First-principles data

DFT-PBEsol run on LaYRu2CSi2 (Cm, No. 8) finished: heat of formation = -0.76 eV atom⁻¹